Computed values

According to SOGGA, monoclinic Sn4PbGeS2Te4 (Cm, #8) has an energy of mixing from Sn2GeSTe2 and Sn2PbSTe2 in the P3m1 structure of 1.956 meV/atom.